Calculated properties

[optB88-vdW] ordered Hf1.5Zr0.5Rh in P4mm, #99, tungsten-on-zirconium substitution, 1 in 4 (remark: doubtful: it includes the strain energy of another functional's geometry): substitution energy E_sub = 1.10 eV